Calculated properties

GeSe2 with an amorphous structure, reaction Se-Se + H2 → Se-H + H-Se of one molecule with one Se-Se bond, at one 2.31 Å bond picked for a low transition state and for a low product, with the attacked Se bonded to 1 Se and 1 Ge, and the leaving Se to 1 Se and 1 Ge at an angle of 100° to the bond, in the product
functional: r2SCAN+rVV10
remark: a learned potential made the glass
Bader charge of the attacked Se: -0.23 e
Bader charge of the leaving Se: -0.17 e
Bader charge of the molecule's attacking H: 0.00 e
Bader charge of the transferred H: -0.04 e

As2Se3 with an amorphous structure, reaction Se-Se + H2O → Se-OH + H-Se of one molecule with one Se-Se bond, at one 2.36 Å bond picked for a low product, with the attacked Se bonded to 1 Se and 1 As, and the leaving Se to 1 Se and 1 As at an angle of 108° to the bond, at the transition state
functional: r2SCAN+rVV10
remark: a learned potential made the glass; other bonds change too; the highest of 2 saddles; a higher saddle may lie on the way
Bader charge of the attacked Se: -0.13 e
Bader charge of the leaving Se: -0.02 e
Bader charge of the molecule's O: -1.19 e
Bader charge of the transferred H: 0.22 e